Simulation summary

## In4AlAs4Sb (R3m)
LDA results
remark: doubtful: it includes the strain energy of another functional's geometry
E_f: -0.18 eV/atom

## GaO (No. 71)
PBEsol+D3 results
E_f: -1.61 eV/atom

## RuRh4Ga5 (No. 123)
PBEsol results
E_f: -0.65 eV/atom

## HfZrTiTe6 (No. 149)
r2SCAN+rVV10 results
remark: doubtful: it includes the strain energy of another functional's geometry
E_f: -0.95 eV/atom

## Ta2NbRu (No. 225)
RPA@r2SCAN results
E_f: -0.28 eV/atom

## NbWO4 (No. 65)
r2SCAN results
E_f: -2.35 eV/atom

## ZrNiCuAl (No. 216)
r2SCAN results
E_f: -0.52 eV/atom

## Ni2Cu3 (No. 166)
r2SCAN results
E_f: 0.03 eV/atom